formula, space group, system, theory, remark, vertical emission energy if radiative (electron capture at charge 0) [eV], vertical photoionization energy (electron release from charge -1) [eV]
monoclinic HfO2, P21/c, "Nb on Hf's site, net spin 1 μB at charge 0 and 2 μB at charge -1", HISS, such values missed their lab check, 0.53, 2.55